Calculated properties

SevenNet-l3i5 (machine-learned potential) gives AlGaCu₂O₄ (space group #164) a softest optical mode frequency at q = 0 (negative if unstable) of 61.01 cm^-1.